Computed values

Formula & Symmetry & Theory & ε″ (interband, 0.5 eV) & ε″ (interband, 0.75 eV) & ε″ (interband, 1 eV) & ε″ (interband, 1.25 eV) & ε″ (interband, 1.5 eV) & ε″ (interband, 2 eV) \\
\hline
Sr₃Al₂ZrO₉ & P3̄m1, trigonal & r2SCAN & 20 & 4.7 & 1.1 & 0.61 & 0.61 & 0.45 \\
AuZnGe & F-43m & r2SCAN & 41 & 20 & 13 & 13 & 15 & 14 \\